Simulation summary

Calculations on orthorhombic CaYPd2In4 (space group Amm2) with r²SCAN yield a partial DOS of Ca 3d states at EF per eV and Ca atom of 0.32, a partial DOS of Y 4d states at EF per eV and Y atom of 0.77, a partial DOS of Pd 4d states at EF per eV and Pd atom of 0.15, a partial DOS of In 5s states at EF per eV and In atom of 0.055 and a partial DOS of In 5p states at EF per eV and In atom of 0.40.
Calculations on monoclinic Ba6SeS5 (space group C2/m) with HSE yield a calculated minimum vertical gap between the valence and conduction bands of 3.18 eV and a calculated band gap in the presence of spin-orbit coupling of 2.98 eV.
Calculations on orthorhombic SrYCuTeSe2 (space group Cmcm) with r2SCAN+rVV10 yield an atomic volume of 26.6 Å³ per atom.
Calculations on orthorhombic Pt5Cu2Ga (space group Pbam) with r²SCAN yield a ⟨q_Bader⟩(Pt) of -0.37 e, a ⟨q_Bader⟩(Cu) of 0.45 e and a ⟨q_Bader⟩(Ga) of 0.93 e.
Calculations on IrVSe4 (space group Cm) with r2SCAN+rVV10 yield an elastic constant C11 of 39.3 GPa, an elastic constant C12 of 26.8 GPa, an elastic constant C13 of 33.1 GPa, an elastic constant C22 of 152 GPa, an elastic constant C23 of 38.8 GPa and an elastic constant C33 of 136 GPa.
Calculations on ScHf6Zr (space group Amm2) with r²SCAN yield a density of states at the Fermi level with spin-orbit coupling of 0.62 per eV per atom and an E_coh (SOC) of 5.72 eV/atom.
Calculations on rhombohedral Na2CaMnCl6 (space group R3) with r2SCAN+U+rVV10 shifted to the HSE06 gap yield an E_onset (direct absorption, α = 1/μm) of 6.43 eV, a calculated onset energy in excess of the band gap Eg of 0.60 eV, an E_onset (direct absorption, α = 10/μm) of 6.61 eV, a direct contribution to the absorption coefficient at 589 nm of 0.00 per μm and an ideal solar cell efficiency for a 0.5 μm thick absorber with direct absorption only of 0.0 %.
With r²SCAN, we obtain for Ru3Se8 (space group R-3) a partial DOS of Ru 4d states at EF per eV and Ru atom of 0.83 and a partial DOS of Se 4p states at EF per eV and Se atom of 0.35.
Calculations on rhombohedral AgH3F4 (space group R-3c) with r²SCAN yield an electric field gradient (EFG) Vzz at silver nuclei of 2.97 ×10²¹ V/m², an Ag quadrupolar asymmetry parameter ηQ of 0.00, an electric field gradient (EFG) Vzz at hydrogen nuclei of 2.37 ×10²¹ V/m², a H quadrupolar asymmetry parameter ηQ of 0.02, a size of the H NMR quadrupolar coupling CQ of 0.164 MHz and a highest pure quadrupole resonance frequency of hydrogen of 0.124 MHz.
Calculations on Ca2RuZnN (space group P4/mmm) with r²SCAN yield a R(450 nm) of 62 %, a R(550 nm) of 62 %, a R(633 nm) of 59 % and a R(650 nm) of 59 %.
Calculations on monoclinic RbMnICl6 (space group Cm) with r2SCAN+U+rVV10 yield an atomic volume of 29.3 Å³ per atom.
With HSE, we obtain for monoclinic TlUOBr4 (space group C2/m) a calculated electronic band gap of 2.74 eV.
With r²SCAN, we obtain for monoclinic Y4NiCu3 (space group Pm) a ⟨q_Bader⟩(Y) of 1.48 e, a ⟨q_Bader⟩(Ni) of -1.67 e and a ⟨q_Bader⟩(Cu) of -1.42 e.
With r²SCAN, we obtain for In6ReO12 (space group R-3) a formation energy per atom of -1.79 eV/atom.
Calculations on C14H13IN2O5 (space group Cc) with r2SCAN+rVV10 shifted to the HSE06 gap yield a long-wavelength index of refraction of 1.78, an optical dielectric constant of 3.16, a real part of the complex refractive index at 589 nm of 1.82, a birefringence Δn at long wavelengths of 0.187, a birefringence at a wavelength of 589 nm of 0.210 and a constringence of 23.
With r2SCAN+U, we obtain for triclinic Mn7(PO4)6 (space group P-1) an elastic constant C45 of -3.0 GPa, an elastic constant C46 of 10.7 GPa and an elastic constant C56 of -2.3 GPa.
With r²SCAN, we obtain for Ag3(O2)F2 (space group C2/m) an occupation n_4d per Ag atom of 9.8, a centre of gravity of the occupied Ag 4d states with respect to the Fermi energy of -2.81 eV, an occupation n_2p per O atom of 4.3, a centre of gravity of the occupied O 2p states with respect to the Fermi energy of -5.12 eV, an occupation n_2p per F atom of 5.7 and a centre of gravity of the occupied F 2p states with respect to the Fermi energy of -4.87 eV.
With r²SCAN, we obtain for Ce2SnH2 (space group I4/mmm) a maximum ρλ over the transport axes of 77.0 ×10⁻¹⁶ Ω m².
With r²SCAN, we obtain for orthorhombic Zr2Co2Al (space group Cmmm) an electronic DOS at the Fermi energy of 0.49 per eV per atom.
Calculations on orthorhombic Cu2MgSnTe4 (space group Pmn21) with r2SCAN+rVV10 yield a CBM effective mass of 0.43 m_0.
With r²SCAN, we obtain for Zr4PN2S (space group P-6m2) an ε2^inter(3 eV) of 13 and an ε2^inter(5 eV) of 7.1.
With r²SCAN, we obtain for orthorhombic MoFeSi (space group Pnma) an electric field gradient (EFG) Vzz at molybdenum nuclei of 2.29 ×10²¹ V/m², a Mo quadrupolar asymmetry parameter ηQ of 0.73, a size of the Mo NMR quadrupolar coupling CQ of 1.22 MHz, a highest pure quadrupole resonance frequency of molybdenum of 0.337 MHz, an electric field gradient (EFG) Vzz at iron nuclei of -1.08 ×10²¹ V/m² and a Fe quadrupolar asymmetry parameter ηQ of 0.92.
Calculations on hexagonal CaPd2Ga3 (space group P6/mmm) with r²SCAN yield a shortest Pd–Ga bond length of 2.62 Å and a shortest Ca–Pd bond length of 3.11 Å.
With r²SCAN, we obtain for hexagonal EuMgRh (space group P-62m) an atomic volume of 21.7 Å³ per atom.